DFT results

r2SCAN on r2SCAN+rVV10 geometries gives a surface Cu atom (bonded to 8 Cu, and to Cl of the adsorbate; 0.1 Å above the adsorbate-free surface's top heavy atom; one of 6 alike) beside reacted Si2Cl6 (split into Cl5Si2 (on Cu) and Cl (on Cu)) on clean Cu(100) (at a coverage of 0.99/nm²) (remark: other products may be lower) a Bader atomic charge q(Cu) in the electronic ground state of 0.13 e, a final-state partial charge on Cu from Bader analysis, including the charge of the core hole of 0.61 e and an initial-state Cu 2p3/2 CLS range over like atoms (max − min) of 0.05 eV.